Simulation summary

compound & symmetry & functional & result \\
\hline
Cu$_{3}$Mn$_{2}$F$_{12}$·12H$_{2}$O & P$\bar{1}$ & r2SCAN+U & magnetisation 0.13 T \\
Eu$_{2}$YTaO$_{7}$ & Cmcm & r2SCAN meta-GGA & sizes of spin moments (with spin-orbit coupling, Eu) 5.90 μB; net spin moment (with spin-orbit coupling) 11.95 μB per formula unit \\
SrGa$_{2}$P$_{2}$ & P6$_{3}$/mmc & HSE06 hybrid DFT & calculated least direct gap 1.15 eV; calculated band gap with spin-orbit coupling 0.65 eV \\
CuZn$_{11}$Mo$_{12}$O$_{48}$ & P1 & r2SCAN meta-GGA & nearest neighbours (Mo–O) 1.72 Å; nearest neighbours (Cu–O) 1.89 Å; nearest neighbours (Zn–O) 1.93 Å \\